orthorhombic TaTiC (Imma, #74), (001)-plane biaxial strain: +0.75% / DFT-PBEsol / maximum first-shell Ti–neighbour separation r_max: 2.133 Å / strain along the (001) plane normal: -1.458 %
VMo2GeSi5 (Cm) / DFT-PBEsol / atomic volume: 13.3 Å3/atom